First-principles data

Task: estimate the LAK + Landauer transport result for Sn at the Σ5 symmetric tilt GB in bcc Mo with boundary plane (310) and tilt axis [001] (substituting for Mo, 1.27 solute atoms per nm²) (remark: the same calculation in r2SCAN missed its lab check on pure metals' clean boundaries; may not be converged).
Answer: specific resistance added to the clean boundary's 0.197 fΩ m², specific resistance 0.900 fΩ m², mean electron reflection probability 51.6 % and Landauer conductance per area 0.5727 ×10¹⁵ S/m²

Task: estimate the r2SCAN + Landauer transport result for W at a (101̄1)[12̄10] STGB in hcp Ru (substituting for Ru, 2.53 solute atoms per nm²) (remark: this method missed its lab check on pure metals' clean boundaries; may not be converged).
Answer: specific resistance added to the clean boundary's 0.076 fΩ m², specific resistance 0.360 fΩ m², mean electron reflection probability 36.9 % and Landauer conductance per area 1.025 ×10¹⁵ S/m²

Q: What does PBEsol + Landauer transport give for Zn at the Σ11 (113)[1-10] symmetric tilt grain boundary in fcc Cu (substituting for Cu, 4.72 solute atoms per nm²) (remark: the same calculation in r2SCAN missed its lab check on pure metals' clean boundaries; may not be converged)?
A: The specific resistance added to the clean boundary's is 0.0298 fΩ m², the specific resistance is 0.0949 fΩ m², the mean electron reflection probability is 9.74 % and the Landauer conductance per area is 1.026 ×10¹⁵ S/m².